First-principles data

crystal  symmetry  case  method  result  lab value
orthorhombic CsCuO  Cmcm, orthorhombic  temperature: 300  r2SCAN+U  phonon thermal conductivity κph in the direction where it is highest, from the Boltzmann equation with r2SCAN+U at room temperature 2.19 W/m-K; κl,avg (300 K, isotopically pure, BTE, r²SCAN+U) 1.33 W/m-K; four-phonon contribution to the total scattering rate of heat-carrying phonons at room temperature (BTE, r2SCAN+U) 20.0 %; thermal-conductivity-weighted median phonon mean free path Λ50 at room temperature (Boltzmann transport, r2SCAN with Hubbard U) 5.3 nm; lattice thermal conductivity along the a axis at room temperature from the Boltzmann transport equation with r2SCAN+U 1.05 W/m-K; b-axis lattice thermal conductivity κl at room temperature from Boltzmann transport theory at the r²SCAN+U level 0.73 W/m-K  -
tetragonal MgNaRbSb  P4/nmm, tetragonal  -  r2SCAN, from the optical spectrum  Drude plasma frequency 2.14 eV  -
HgNiO2  R-3m  temperature: 300  Boltzmann equation in r2SCAN+U  r2SCAN+U average phonon linewidth-to-frequency ratio at room temperature 1.4 %; relative contribution of phonon coherences to the lattice thermal conductivity at room temperature (BTE, r2SCAN+U) 1.00 %  -
Lu4B6O15  R3  -  r2SCAN  formation enthalpy -3.05 eV atom⁻¹  -
rhombohedral Cu11GeSe16Zn4  R3m, rhombohedral  -  r2SCAN, from the Fermi surface  direction-averaged plasma frequency 2.01 eV  -
CaNiCuP2  P4/nmm  -  r2SCAN with the coupling to phonons  linear specific heat coefficient at the r2SCAN level 3.52 mJ/(mol K²)  -
tetragonal Li2O  I41/amd, tetragonal  temperature: 300, grain: 20  Boltzmann equation in the hybrid HSE06  direction-averaged lattice thermal conductivity κ_lat at room temperature from the HSE06 phonon BTE 19.56 W/m-K; smallest principal value of the HSE06 BTE lattice thermal conductivity tensor at room temperature 13.16 W/m-K; lattice thermal conductivity anisotropy ratio κ_max/κ_min at room temperature (BTE, HSE06) 1.73; phonon ⟨Γ/ω⟩ at room temperature (HSE06, BTE) 1.66 %; coherence (tunnelling) conductivity normalised to total κL at room temperature (HSE06 + BTE) 3.58 %; average lattice thermal conductivity at room temperature for a grain size of 20 nm (HSE06) 10.5 W/m-K  -
trigonal AlAsSi4  P3m1, trigonal  -  HSE06  calculated Eg (direct) 2.05 eV; calculated Eg^SOC 1.27 eV  -
rhombohedral PtTe  R3m, rhombohedral  nonmagnetic calculation  r2SCAN  calculated energy band gap 0.00 eV  PtTe (orthorhombic): band gap 0 eV (a metal, no gap)
rhombohedral BeK4P2  R-3m, rhombohedral  -  r2SCAN  theoretical density 1.68 g/cm3; cohesive energy per atom 2.52 eV atom⁻¹  -
CaPt2AuB  P4/nmm  -  r2SCAN  cell volume per atom 16.3 Å³/atom  -
rhombohedral AuBa6Ir  R3, rhombohedral  -  r2SCAN  formation enthalpy -0.36 eV atom⁻¹  -
FeO2  P42/mnm  -  r2SCAN+U  theoretical density 4.81 g/cm3; E_hull (compound itself excluded from the hull) 144 meV atom⁻¹  -
hexagonal Li4O3  P-6m2, hexagonal  -  r2SCAN  formation enthalpy -1.63 eV atom⁻¹  -
trigonal Al2InSb3  P3m1, trigonal  -  HSE06  calculated Eg (direct) 1.43 eV; calculated Eg^SOC 1.17 eV  -
trigonal IrLiSe2  P-3m1, trigonal  -  r2SCAN+rVV10  shear elastic modulus 43 GPa; E 108 GPa  -